Q: What does r2SCAN+rVV10 give for the reaction P=O + H2 → P(H)-OH of one molecule with one P=O bond in borophosphosilicate glass with a 3:2:14 molar ratio of boron to phosphorus to silicon (model composition Si28B6P4O75) (for the bond with the lowest-energy transition state found) (remark: barely checked against measurements; the glass is a bond-switching model; probably about 0.2 eV too low, to judge by coupled cluster on molecules)?
A: The barrier height from the molecule's lowest-energy configuration adjacent to the bond is 1.23 eV.

Task: estimate the r2SCAN ΔSCF on r2SCAN+rVV10 geometries result for a surface Sn atom (bonded to 5 O, and to O of the adsorbate; 1.5 Å below the adsorbate-free surface's top heavy atom; one of 2 alike) beside reacted hexafluoroacetylacetone (enol) (split into C5HF6O2 (on Sn) and H (on O)) on pristine (110) facet of rutile-type SnO2 (at a coverage of 0.78/nm²) (remark: its lab check passed, but had no case like this; other products may be lower).
Answer: XPS chemical shift of Sn 3d5/2 from the substrate component 0.29 eV, initial-state Sn 3d5/2 chemical shift referenced to the substrate signal 0.19 eV and ΔBE_final(Sn 3d5/2) vs. substrate peak 0.10 eV

Task: estimate the r²SCAN result for Mg diffusion along the coincidence interface of Cu(111) with N-terminated TiN(111) (matched at 4:3 surface cells, rotated by 30°, TiN strained by -2.4% and -2.4%) (remark: this method missed its lab check; an idealized interface).
Answer: energy difference between substitutional Mg and the most stable state of Mg there 0.00 eV and relative energy of the substitutional Mg–vacancy pair on Cu sites, referenced to the most stable Mg state there 0.04 eV

Q: What does HSE06-D3(BJ)//r2SCAN+rVV10 give for the reaction O-Zr(NMe2)3* + O3 → O-Zr(NMe2)2(NMeCH2-OOOH)* (oxidant's insertion; following O-H* + Zr(NMe2)4 → O-Zr(NMe2)3* + HNMe2; the grafted Zr is bonded to one O and one OH of the surface) on silanol-terminated SiO2(101) in the α-cristobalite structure, αOH = 4.9 OH/nm² (single silanols only) (A = 1.63 nm² per surface cell) (remark: not checked against measurements; an electron probably moves on adsorption; its electronic state is in doubt; the starting surface has a lower form; the surface has already gained unpaired spins)?
A: The adsorption energy before reaction (negative if bound) is -1.65 eV.

Q: What does HSE06 give for a titanium–magnesium defect pair (Ti_In–Mg_In) in bixbyite In2O3 (Ia-3, cubic) (charge +1, spin 1/2, on the In site with 6 O at a mean 2.18 Å and the In site with 6 O at a mean 2.19 Å, about C1 symmetry, nucleus: Mg with 6 O at 2.07 to 2.48 Å, part of the defect, 2.48 Å from the atom with the most spin) (remark: a lower, rearranged state exists; the isotropic part lacks core polarization)?
A: The isotropic hyperfine constant a(²⁵Mg) is 0.58 MHz and the anisotropic ²⁵Mg hyperfine coupling constant b (A∥ = a + 2b) is -0.16 MHz.

Task: estimate the ωB97M-V/SMD//B3LYP-D4 with no outer waters and a literature proton hydration energy result for the acid ionization of [Co(C6H5N3)(H2O)5]³⁺ in water to H⁺ and the conjugate base [Co(C6H5N3)(OH)(H2O)4]²⁺ (ligand, in any protonation state: benzotriazole) (remark: this method missed its lab check; the method's mean absolute error on like measurements is 4.1 log units).
Answer: acidity constant pK_a at 25 °C -4.8 and standard molar Gibbs energy of reaction at 25 °C -27.6 kJ/mol

Q: What does LAK with a full core hole on r2SCAN geometries give for an O atom (neighbours Ga at 1.86 Å (which has 4 O), Zn at 2.03 Å (4 O), Zn at 2.05 Å (4 O), Zn at 2.11 Å (5 O)) in amorphous GaZnO_x (Ga/Zn = 2/1) (quenched sample no. 5, free of defects, convolved with a 1 eV broadening function, energies calibrated on the observed peak of ZnO) (remark: not checked against measurements; a learned potential made the glass)?
A: The O K-edge absorption intensity at the top of peak 1 of 2 (as a cross section) is 1.20 Mb and the X-ray absorption cross-section σ at the 2nd of 2 O K-edge peaks is 0.68 Mb.

Q: What does TASK on r2SCAN geometries give for ZnTe (F-43m) at 6.25% Cu occupancy of the Zn site (1.1×10²¹ Cu atoms per cm³) (periodic doping, neutral charge state, lattice vectors held at pristine r2SCAN+rVV10 values, SOC off) (remark: not checked against measurements)?
A: The M_rms·V_cell for dopant scattering of holes (q = 0.73 Å⁻¹, states 0.23 eV from Ev) is 150 eV Å³.

Task: estimate the G0W0@ωB97X-D3(BJ)//ωB97X-D3(BJ) result for gaseous TeCl(OEt) (name: chloro(ethoxo)tellurium) (remark: not checked against measurements).
Answer: EB of occupied level 14 (numbered from the HOMO, degenerate levels grouped) 31.1 eV

Task: estimate the r2SCAN+rVV10 result for a Si atom (bonded to 4 Cl, and to O of the surface) of intact adsorbed SiCl4 on pristine monoclinic ZrO2(-111) (at a coverage of 0.75/nm²) (remark: at best metastable, as a reacted form is lower).
Answer: minimum Si–Cl bond length 2.12 Å, longest Si–Cl bond 2.21 Å, interatomic distance of the Si-O bond (adsorbate to substrate) 1.68 Å and Δz above the uppermost heavy atom of the adsorbate-free surface 1.7 Å

Task: estimate the r2SCAN with semicore states result for an O atom (bonded to 1 In and 2 Ga at 1.85 to 2.09 Å) in amorphous multicomponent oxide with In, Ga and Zn cations in a mole ratio of 1:4:1 (no defects, quench #8) (remark: such values missed their lab check; a learned potential made the glass).
Answer: nuclear quadrupole coupling constant C_Q of ¹⁷O 5.57 MHz

Task: estimate the r2SCAN+rVV10 result for initially bare Ru(10-10), after adsorbing 4.4 F per nm² (0.92 nm² cell) (remark: from a provisional projection; its electronic state is in doubt; r2SCAN+rVV10's magnetism here may be an artefact).
Answer: avg. ICOHP (Ru–Ru back bonds, intact), before modification, surface Ru binding 1 added F -1.64 eV and ⟨ICOHP⟩ of intact Ru–Ru backbonds, after modification, surface Ru with 1 added F -1.54 eV